Computed values

Q: What does r2SCAN+rVV10 give for monoclinic tantalum chloride (TaCl4) (C2/m)?
A: The mean Ta-site bond distance (CN = 6) is 2.417 Å.

Task: estimate the r2SCAN+rVV10 result for monoclinic HfTaSeTe3 (Pm).
Answer: mean Ta-site bond distance (CN = 6) 2.776 Å

Task: estimate the r²SCAN result for monoclinic tungsten molybdenum tantalum oxide (WMo2TaO8) (P2/m).
Answer: mean Ta-site bond distance (CN = 6) 2.018 Å

Task: estimate the r2SCAN+D3(BJ) result for TaWS2Se2 (Pm).
Answer: mean Ta-site bond distance (CN = 6) 2.537 Å

Q: What does r2SCAN+rVV10 give for monoclinic tantalum platinum sulfide (TaPtS4) (P2/m)?
A: The mean Ta-site bond distance (CN = 6) is 2.465 Å.

Task: estimate the r2SCAN+rVV10 result for TaSn2S4Se2 (C2/m).
Answer: mean Ta-site bond distance (CN = 6) 2.524 Å

Task: estimate the r²SCAN result for monoclinic tantalum molybdenum sulfide (TaMo2S4) (C2/m).
Answer: mean Ta-site bond distance (CN = 6) 2.491 Å